Formula  System  Functional  Remark  Result
a-In–Ga–Zn–O with cation ratio In:Ga:Zn = 2:2:1  O atom (bonded to 2 In and 1 Ga; 2.75 Å from the defect) at interstitial H (charge -1; as a hydroxyl; nearest metals Ga at 2.4 Å, In at 2.6 Å, In at 2.7 Å, In at 3.2 Å and In at 3.2 Å)  LAK on r²SCAN geometries  such values missed their lab check; a learned potential made the glass; metals trap two of the electrons, and in HSE06 such forms are almost never as stable as charge +1; includes a lasting rearrangement of the glass  ¹⁷O quadrupole coupling C_Q (eQV_zz/h) 3.91 MHz
a-In–Ga–Zn–O with cation ratio In:Ga:Zn = 4:1:1  O atom (bonded to 3 In and 1 Zn; 3.73 Å from the defect) at interstitial H (charge +1; as a hydroxyl; nearest metals Ga at 2.5 Å, In at 2.5 Å, In at 2.5 Å, Zn at 2.7 Å and In at 3.3 Å)  LAK on r²SCAN geometries  such values missed their lab check; a learned potential made the glass  ¹⁷O quadrupole coupling C_Q (eQV_zz/h) 2.82 MHz
a-In–Ga–Zn–O with cation ratio In:Ga:Zn = 10:1:1  O atom (bonded to 2 In and 1 Ga; 3.95 Å from the defect) at interstitial H (charge -1; as a hydroxyl; nearest metals Zn at 2.5 Å, In at 2.6 Å, In at 2.7 Å, In at 3.4 Å and In at 3.6 Å)  LAK on r²SCAN geometries  such values missed their lab check; a learned potential made the glass; it may ionize in a larger cell; metals trap two of the electrons, and in HSE06 such forms are almost never as stable as charge +1; includes a lasting rearrangement of the glass  ¹⁷O quadrupole coupling C_Q (eQV_zz/h) 5.13 MHz
a-In–Ga–Zn–O with cation ratio In:Ga:Zn = 1:2:1  O atom (bonded to 2 In, 1 Ga and 1 Zn; 3.07 Å from the defect) at an O vacancy (charge +2; the missing O was bonded to 1 Ga and 3 Zn; nearest metals Zn at 2.2 Å, Zn at 2.4 Å, Ga at 2.7 Å, Zn at 2.9 Å and In at 3.5 Å)  LAK on r²SCAN geometries  such values missed their lab check; a learned potential made the glass  ¹⁷O quadrupole coupling C_Q (eQV_zz/h) 1.45 MHz
amorphous In-Ga-Zn oxide (In:Ga:Zn = 1:3:6)  O atom (bonded to 1 Ga and 2 Zn; 2.92 Å from the defect) at an O vacancy (charge 0; the missing O was bonded to 1 Ga and 3 Zn; nearest metals Zn at 1.4 Å, Zn at 1.6 Å, Zn at 2.0 Å, Ga at 2.5 Å and Zn at 2.9 Å)  r2SCAN  such values missed their lab check; a learned potential made the glass  ¹⁷O quadrupole coupling C_Q (eQV_zz/h) 5.49 MHz; η (EFG) 0.38
a-InGaZnO$_4$ (low density, 5.53 g/cc)  O atom (bonded to 2 In and 2 Zn; 2.72 Å from the defect) at interstitial H (charge -1; as H on metal; nearest metals Zn at 1.6 Å, Zn at 1.7 Å, Zn at 2.9 Å, Zn at 3.1 Å and In at 3.3 Å)  LAK on r²SCAN geometries  such values missed their lab check; a learned potential made the glass; usually not the lowest form at this charge  ¹⁷O quadrupole coupling C_Q (eQV_zz/h) -2.21 MHz
a-In–Ga–Zn–O with cation ratio In:Ga:Zn = 1:1:2  O atom (bonded to 2 In and 2 Zn; to 2 In and 1 Zn without the defect; 3.01 Å from the defect) at interstitial H (charge -1; as a hydroxyl; nearest metals Ga at 2.5 Å, In at 2.7 Å, Ga at 2.8 Å, In at 3.0 Å and Zn at 3.1 Å)  LAK on r²SCAN geometries  such values missed their lab check; a learned potential made the glass; the structure isn't a minimum in HSE06; metals trap two of the electrons, and in HSE06 such forms are almost never as stable as charge +1; includes a lasting rearrangement of the glass  ¹⁷O quadrupole coupling C_Q (eQV_zz/h) 2.43 MHz
a-In–Ga–Zn–O with cation ratio In:Ga:Zn = 1:3:2  O atom (bonded to 2 Ga and 1 Zn; 3.95 Å from the defect) at an O vacancy holding one H (charge -1; as H on metal; the missing O was bonded to 3 Ga; nearest metals Ga at 1.4 Å, In at 2.1 Å, Zn at 2.4 Å, Ga at 3.3 Å and Ga at 3.4 Å)  LAK on r²SCAN geometries  such values missed their lab check; a learned potential made the glass; metals trap two of the electrons, and in HSE06 such forms are almost never as stable as charge +1  ¹⁷O quadrupole coupling C_Q (eQV_zz/h) 4.46 MHz